formula	symmetry	theory	volume [Å³/atom]
Na1 P1 Ra1 S4	No. 11	r2SCAN+rVV10	27.8
La1 Nb1 O6 Sr2	No. 12	r²SCAN	15.2
Bi3 P1 Zr5	No. 193	r²SCAN	22.3
NbWMo	Fmm2	r²SCAN	16.4
LaMgPd2P2	P-3m1	r²SCAN	18.4
Cr1 Fe5 Ir6	No. 71	r²SCAN	13.4
Ba2 Cu2 Np1 Se5	No. 12	r2SCAN+rVV10	25.7
Ca3 Cu8 Ni1	No. 166	r²SCAN	15.6